DFT results

r²SCAN run on WPt4 (I4/m), (110) surface, 8.8 Å film finished: surface energy per unit area = 2.34 J/m^2
r²SCAN run on (110) platinic oxide surface (Pa-3, cubic), 10.4 Å film finished: nearest-neighbor distance averaged over all atoms = 1.974 Å, geometric slab thickness excluding atomic radii = 10.05 Å, shortest nearest-neighbor distance = 1.855 Å
DD-r2SCANH run on VCa2O3 (Immm, orthorhombic), N-for-O substitution (site 1 of 2), 1 in 24 finished: calculated largest spacing between adjacent energy levels near the Fermi level = 2.489 eV, calculated ε(lowest unoccupied) − ε(highest occupied) = 2.489 eV, net spin magnetic moment per cell = 1 μB, largest on-site spin moment = 2.426 μB
HSE06 run on IrCr3 (Pm-3n, cubic), Ga-for-Ir substitution, 1 in 8 (remark: doubtful: the cells may differ in a second way, such as a distortion that only some of them made, so their differences needn't come from the stated change) finished: near-Fermi-level density of states (DOS, window half-width ≈ 0.4 eV) = 0.741 states/eV per atom
SOGGA run on Au2PtY (I-4m2, tetragonal), neutral vacancy on the Au sublattice (site 2 of 2), 36-atom cell finished: near-Fermi-level density of states (DOS, window half-width ≈ 0.4 eV) = 0.349 states/eV per atom
PBEsol run on Cu2MgSrP2 (C2/m, monoclinic) (remark: doubtful: it relaxed to a cell whose proportions differ from the given one's by over 8%) finished: near-Fermi-level density of states (DOS, window half-width ≈ 0.4 eV) = 0.102 states/eV per atom
HSE06 run on AlHf3N (Cmcm, orthorhombic), Bi-for-Hf substitution (15-fold site), 1 in 18 finished: substitutional energy = 3.33 eV
r²SCAN run on (001) RhTaP surface (Pnma, orthorhombic), 10.7 Å film finished: near-Fermi-level density of states (DOS, window half-width ≈ 0.2 eV) = 0.750 states/eV per atom
HSE06 run on (110) Pt2CoGe4 surface (C2/m, monoclinic), 9.5 Å film (remark: doubtful: it includes the strain energy of another functional's geometry) finished: surface energy per unit area = 1.21 J/m^2
SCAN run on Al2Co (Fm-3m, cubic) finished: calculated electronic band gap = 0.00 eV
LDA run on Ag2Au (I4/mmm, tetragonal), neutral vacancy on the Au sublattice, 27-atom cell, Au-rich (remark: doubtful: it includes the strain energy of another functional's geometry) finished: formation energy = 1.51 eV
PBEsol run on Cr2WV (P4/mmm, tetragonal), neutral vanadium on the W site, 32-atom cell, from the pure elements finished: formation energy = -0.20 eV